DFT results

Sn$_{2}$P$_{2}$S$_{6}$ [P-1], start: r²SCAN | G0W0@r2SCAN | least direct gap by G0W0 from r2SCAN 3.24 eV | excess of the least direct gap over the band gap by G0W0 from r2SCAN 0.11 eV